Simulation summary

DFT-LDA predicts that MoTiC in No. 109 has a density of states within about 0.2 eV of the Fermi level of 0.722 states/eV per atom.
DFT (PBEsol) predicts that the (11-20) surface of V3Ru3Ga2 in R3m (6.3 Å film) has a density of states within about 0.2 eV of the Fermi level of 0.934 states/eV per atom.